Computed values

tetragonal BaCsTeF (P4/nmm)
functional: DFT-HSE06
theoretical smallest direct gap: 2.059 eV

B2AsBi (R3m), -2% uniaxial strain along [11-20]
functional: DFT-r2SCAN
volume: 16.8 Å³/atom